First-principles data

- reaction RuCp2* → Ru(cyclo[CCHCHCHCH])(Cp)* + H* on Ru(0001) precovered with 10.1 O per nm², simulation cell of 1.59 nm² in the surface plane: harmonic transition-state theory on rev-vdW-DF2 (remark: this method missed its lab check on clean surfaces' barriers; includes a transfer of charge that depends on the cell, and is probably overstated; the barrier may be too low, as DFT didn't follow the whole path; may be too fast, as any rise to the separated fragments isn't counted) log10 of the rate constant of the forward reaction in s⁻¹ at 200 °C 11.4, log10 of the rate constant of the forward reaction in s⁻¹ at 300 °C 11.4, log10 of the rate constant of the forward reaction in s⁻¹ at 400 °C 11.5
- Mo(CO)(NO)* → Mo(CO)* + NO* on Mo(321): harmonic transition-state theory on rev-vdW-DF2 (remark: this method missed its lab check on barriers) log10 of the rate constant of the forward reaction in s⁻¹ at 200 °C 6.3, log10 of the rate constant of the forward reaction in s⁻¹ at 300 °C 7.5, log10 of the rate constant of the forward reaction in s⁻¹ at 400 °C 8.4, log10 of the backward rate constant in site⁻¹ s⁻¹ at 300 °C and unit coverages 10.7